Mg₃Y₃Hg₃TlIn₂ (Imm2, #44) by MVS -> density of states within about 0.4 eV of the Fermi level 0.295 states/eV per atom
hcp Li by r2SCAN meta-GGA -> density of states within about 0.4 eV of the Fermi level 0.447 states/eV per atom